DFT results

## SiH₂CH₃(a) → SiHCH₃(a) + H(a) on the Si-terminated (112) face of the tetragonal polymorph of WSi₂
r²SCAN+rVV10//rev-vdW-DF2 results
remark: not checked against measurements
reaction energy E_rxn, non-interacting separate adsorbates: -0.54 eV

## tetragonal HfCo₂Si₂ (hafnium cobalt silicide) (I4/mmm)
r²SCAN+SOC results
remark: not checked against measurements
spin-summed Fermi surface area: 23.6 Å⁻²
average carrier speed at the Fermi level: 5.23 ×10⁵ m/s
N(EF): 0.399 states/(eV atom)

## the Σ9 (552)/(-1-12)[1-10] asymmetric tilt grain boundary in fcc Rh
r2SCAN meta-GGA results
largest interstitial void radius, measured to the nearest nucleus: 2.09 Å

## Al/Rh-terminated RhAl(110) with adsorbed C₂H₄
rev-vdW-DF2 results
smallest bond length between C of the adsorbate and Rh of the surface: 2.23 Å
d_C–H of the adsorbed species: 1.09 Å
intra-adsorbate C–C bond length: 1.41 Å